Compound & Space group & System & Method & Remark & Result \\
\hline
alpha-quartz SiO2 & P3_221, trigonal & fluorine interstitial, charge 0, spin 1/2, about C1 symmetry, nucleus: O with 2 Si at 1.68 to 2.04 Å, with the most spin & r2SCAN on HSE06 geometries & - & ¹⁷O CQ -11.8 MHz; spin density integrated over the atom's Voronoi cell 0.763 electrons \\
amorphous InGaZnO4 quenched at 3 K/ps & - & In atom (neighbours O at 2.08, 2.09, 2.15, 2.17, 2.18 and 2.41 Å; nearest metal Zn at 2.99 Å), non-defective cell, melt-quench realization 7 & r2SCAN ΔSCF & not checked against measurements; a learned potential made the glass & core-electron binding energy shift ΔCEBE of In 3d from the In mean in the defect-free film -0.39 eV \\
(CH3)2NNH2 adsorbed on Ru(0001) precovered with 1.9 (EtCp) per nm² & - & 1.59 nm² cell & rev-vdW-DF2 & this method missed its lab check on clean surfaces & adsorption energy (negative values indicate binding) -1.14 eV \\
monoclinic HfO2 & - & substitutional aluminum on the hafnium site next to the hydrogen interstitial, charge -1, spin 1/2, about C1 symmetry, nucleus: O with 4 Hf at 2.13 to 2.24 Å, 3.87 Å from the atom with the most spin & HSE06 & this charge is never the stable one & a_iso(¹⁷O) -2.08 MHz; axial component of the ¹⁷O hyperfine tensor, (A∥ − A_iso)/2 -3.66 MHz; ¹⁷O CQ -0.90 MHz; η_EFG 0.05; spin density integrated over the atom's Voronoi cell 0.046 electrons; net p-electron spin within the atom's projector augmented-wave sphere 0.011 electrons \\
step in which adsorbed CH3CHO and adsorbed O react to give adsorbed CH3CO and adsorbed OH on Mo(110) & - & - & RPBE//rev-vdW-DF2 & a lower path, on which other bonds change too, may exist & activation barrier with respect to the separately adsorbed reactants 1.58 eV \\